tetragonal PZT 50/50 (space group P4mm, No. 99) | MACE-MPA-0 (machine-learned potential) | volume: 15 A^3/atom